Simulation summary

We ran DFT-LDA on v_O× (next to 3 Nb) in NbWO4 in P-6m2 (24-atom cell, μ_i = μ_i(pure element)) (remark: doubtful: it includes the strain energy of another functional's geometry) and found that its formation energy is 5.17 eV. We ran PET-OMAD-S+D3(BJ) (machine-learned potential) on a neutral W vacancy in a sheet of WSSe (36-atom cell, from the pure elements) and found that its formation energy is 4.98 eV. We ran GGA-PBEsol on Ge_C× (next to 2 Ge and 2 Si) in SiGeC2 in P-4m2 (32-atom cell, μ_i = μ_i(pure element)) and found that its formation energy is 3.67 eV. When Ge_S× in Ge4SSe3 in Pm (32-atom cell, μ_i = μ_i(pure element)) is calculated with r2SCAN+rVV10 (remark: doubtful: it includes the strain energy of another functional's geometry), the formation energy is 2.50 eV. When v_Ge× (site 4 of 5) in Ge5SiN8 in Pm (28-atom cell, μ_i = μ_i(pure element)) is calculated with DFT-LDA (remark: doubtful: it includes the strain energy of another functional's geometry), the formation energy is 9.85 eV. We ran r²SCAN on v_Si× in A15 Cr3Si (silicon-rich, 32 atoms/cell) and found that its formation energy is 4.10 eV. We ran PET-OMAD-S (machine-learned potential) on Ti_Au× in α-TiAu (gold-rich, 32 atoms/cell) and found that its formation energy is 2.06 eV. When v_Nb× in NbO2 in I41/a (niobium-rich, 24 atoms/cell) is calculated with r2SCAN+rVV10 (remark: doubtful: it includes the strain energy of another functional's geometry), the formation energy is 3.21 eV.